First-principles data

With PET-MAD-S 1.6 (machine-learned potential), we obtain for AlB4N5 [R3m] (+2% biaxial strain in the (10-10) plane, other dimensions held) a strain energy of 14.01 meV atom⁻¹ and an avg. in-plane stress (+ = tension) of 15.80 GPa.
Calculations on α-GaN (+2% equibiaxial strain in (0001)) with revPBE+D3(BJ) yield a strain energy of 11.04 meV atom⁻¹ and an avg. in-plane stress (+ = tension) of 7.570 GPa.
Calculations on HfV3N4 [R-3m] with PW91 (remark: doubtful: it includes the strain energy of another functional's geometry) yield a formation energy of -1.35 eV per atom.
With PBE+D3(BJ), we obtain for ordered ZrS<sub>0.5</sub>SeTe<sub>0.5</sub> [P3m1] a density of states N(E) averaged over approximately E<sub>F</sub> ± 0.4 eV of 0.468 states/eV per atom.